Calculated properties

At the HSE06 ΔSCF on r2SCAN+rVV10 geometries level, a Cl atom (bonded to Ga, and to Zn of the surface) of intact adsorbed GaCl3 on clean a-InGaZnO₄ slab (adsorbate coverage of 0.86 per nm²) (remark: its lab check passed, but had no case like this; one small patch, and a learned potential made the glass; partly dissociated, with a bond stretched by over 18%) shows a core-level Cl 2p3/2 binding energy (from the vacuum level of the adsorbate-free surface, calibrated to one measured line) of 204.40 eV.
According to PBEsol ΔSCF on r2SCAN+rVV10 geometries, a Cl atom (bonded to B; one of 3 alike) of intact adsorbed BCl3 on TMS-functionalized α-cristobalite SiO₂(101) with 2.4 O-TMS and 2.4 OH per nm² (adsorbate coverage of 0.61 per nm²) (remark: its lab check passed, but had no case like this; one of several forms of this termination; at best metastable, as a reacted form is lower) has a core-level Cl 2p3/2 binding energy (from the vacuum level of the adsorbate-free surface, calibrated to one measured line) of 204.26 eV.
At the r2SCAN ΔSCF on r2SCAN+rVV10 geometries level, a Cl atom (in Cl3Hf; bonded to Hf; accepting an H bond from O; Cl-Hf 2.40 Å; one of 2 alike) of the adsorbed product of the step O-H* + HfCl4 → O-HfCl3* + HCl on surface-hydroxylated (0001) α-Al₂O₃ (areal density of bridging OH = 15.3 nm⁻²) (adsorbate coverage of 0.73 per nm²) (remark: its lab check passed, but had no case like this; the product may have lower forms) shows a core-level Cl 2p3/2 binding energy (from the vacuum level of the adsorbate-free surface, calibrated to one measured line) of 202.87 eV.
At the PBEsol ΔSCF on r2SCAN+rVV10 geometries level, a surface Cl atom (bonded to Si of the adsorbate; 2.8 Å above the adsorbate-free surface's top heavy atom) beside reacted SiH2I2 (split into ClH2ISi (with Cl from the slab, with no bond to the surface) and I (on Si)) on Si(100)-(2×1), with one Cl on each dimer atom (coverage 0.85 per nm²) (remark: its lab check passed, but had no case like this; other products may be lower) shows a core-level Cl 2p3/2 binding energy (from the vacuum level of the adsorbate-free surface, calibrated to one measured line) of 205.31 eV.
According to PBEsol ΔSCF on r2SCAN+rVV10 geometries, a Cl atom (bonded to Si, and to Hf of the surface) of intact adsorbed SiMe3Cl on surface-fluorinated (1̄11)-oriented monoclinic HfO₂ (fluorine areal density 18.3 nm⁻²) (adsorbate coverage of 0.76 per nm²) (remark: its lab check passed, but had no case like this; the surface is metastable, as it has a lower form; a bond of the surface opens) has a core-level Cl 2p3/2 binding energy (from the vacuum level of the adsorbate-free surface, calibrated to one measured line) of 206.66 eV.
According to r2SCAN ΔSCF on r2SCAN+rVV10 geometries, a Cl atom (bonded to W) of intact adsorbed WCl5 on pristine Ru(0001) (adsorbate coverage of 0.99 per nm²) (remark: its lab check passed, but had no case like this; at best metastable, as a reacted form is lower; a charge-transfer final state, so the main line may lie higher) has a core-level Cl 2p3/2 binding energy (from the Fermi level, calibrated to one measured line) of 197.55 eV.
According to r2SCAN ΔSCF on r2SCAN+rVV10 geometries, a Cl atom (in Cl3Hf; bonded to Hf, and to Ru of the surface) of reacted HfCl4 (split into Cl3Hf (on Al and Ru) and Cl (on Al and Ru)) on bare RuAl(110) surface (adsorbate coverage of 1.00 per nm²) (remark: its lab check passed, but had no case like this; other products may be lower) has a core-level Cl 2p3/2 binding energy (from the Fermi level, calibrated to one measured line) of 198.90 eV.
At the HSE06 ΔSCF on r2SCAN+rVV10 geometries level, a Cl atom (bonded to Si of the surface; Cl-surface Si 2.02 Å; one of 3 alike) of the adsorbed product of the step HfCl3* → HfCl2* + Cl* (earlier: HfCl4 dissociates at its bond to Cl) on bare β-Si3N4(0001) (coverage 0.67 per nm²) (remark: its lab check passed, but had no case like this; the surface is metastable, as it has a lower form; the product may have lower forms) shows a core-level Cl 2p3/2 binding energy (from the vacuum level of the adsorbate-free surface, calibrated to one measured line) of 204.51 eV.